DFT results

At the HSE level, BaZn2Ge2 (Fmmm) shows a density of states within about 0.2 eV of the Fermi level of 0.163 states/eV per atom.
At the GGA-PBEsol level, trigonal In4Bi (P-3m1) (uniaxially strained by +1.6% along [1-100]) shows a density of states within about 0.2 eV of the Fermi level of 0.433 states/eV per atom, an energy relative to the unstrained cell of 0.748 meV/atom and a uniaxial stress, positive in tension of 0.517 GPa.